Computed values

According to r2SCAN+rVV10, the reaction SiMe3(OMe) → C4H11OSi* + H* (by C-H scission; SiMe3(OMe) = methoxytrimethylsilane) on bare Ru(0001) (1.01 nm² cell) has a Bader charge of the reacting Ru atom at the transition state of 0.06 e, a Bader charge of the reacting C atom at the transition state of -0.96 e and a Bader charge of the reacting H atom at the transition state of -0.02 e.